{"compound": "GeC3Si6", "space_group": "Cm, No. 8", "method": "AM05", "remark": "doubtful: it includes the strain energy of another functional's geometry", "mixing energy relative to Ge2Si3 and C2Si3 in the Cm structure [meV per atom]": -58.24}
{"compound": "GeCSi3", "space_group": "Cm, No. 8", "method": "PBEsol", "remark": "doubtful: the cell and its end members may not have kept one structure", "mixing energy relative to Ge2Si3 and C2Si3 in the Cm structure [meV per atom]": -12.38}